With HSE06, we obtain for CuHg2InS4 (Cm) (-3.6% biaxial strain parallel to (100)) a calculated band gap of 0.60 eV.
Calculations on TaTi2Si3C6 (P3m1) with HSE06 yield a calculated band gap of 0.00 eV.
Calculations on Fe5Co2Ni (P4/mmm) with GGA-PBEsol yield a calculated band gap of 0.00 eV.
Calculations on LaAgOSe (P4/nmm) with QSGW yield a calculated band gap of 2.74 eV.